ωB97X-D3(BJ) predicts that gaseous GaF3(thf)⁺ (doublet, in loosely held pieces, cation of: trifluoro(tetrahydrofuran)gallium) has a shortest Ga–F distance of 1.707 Å and an interatomic distance d(Ga-O) of 3.981 Å.